DFT results

HSE predicts that a Ge dangling bond (Ge_3≡Ge•) with added H near the Al₂O₃/Ge(001) interface (bottom interface Ge(001)/Al₂O₃, no. 2, 0.5 Å on the Ge side) (remark: one site in one model; shallow levels aren't counted; a lower structure may be missing) has a stable charge state throughout the Ge band gap of 0.00 e.